## AgKO [I4/mmm], Nd-on-Ag substitution
r²SCAN with HSE06 band edges results
remark: further charges may be stable
unpaired electrons outside 4f shells (charge +2): 0.00
unpaired electrons outside 4f shells (charge +1): 1
unpaired electrons outside 4f shells (charge 0): 0.00